Formula, Symmetry, System, Functional, Remark, Result
B4CO4, I-4, -, DFT-PBEsol, -, harmonic mean of the directional hole effective masses 1.736 m_e; polycrystalline shear modulus in the Voigt-Reuss-Hill approximation 221.5 GPa; Hill-averaged Young's modulus 516.6 GPa; c11 491.5 GPa; c12 159.4 GPa
ordered In2.5Al0.5P2Bi, P3m1, -, PET-OMat-S (machine-learned potential), without LO-TO splitting, ω_max(Γ) 395 1/cm
CrSn4, Im-3m, -, HISS, without LO-TO splitting, ω_max(Γ) 237 1/cm
Sc3GaAl2N6, P-3m1, -, PET-OMAD-S (machine-learned potential), without LO-TO splitting, ω_max(Γ) 706 1/cm
CdSb2, Pna21, -, EV93, doubtful, ⟨ε_∞⟩ 12.07; zero-frequency electronic refractive index (directional average) 3.474
HfAgGa2, P4/mmm, -, rSCAN, -, density of states N(E) averaged over approximately E_F ± 0.2 eV 0.301 states/eV per atom; mean Fermi velocity ⟨v_F⟩ 7.597 10⁵ m/s
ordered Cd0.6Zn0.4Te, R3m, [11-20] axis strained uniaxially by -1.5%, Stillinger-Weber (force field), without LO-TO splitting, ω_max(Γ) 268 1/cm
CdZn5S4Se2, P3m1, -, PET-MAD-S 1.6 (machine-learned potential), -, bulk modulus K 67 GPa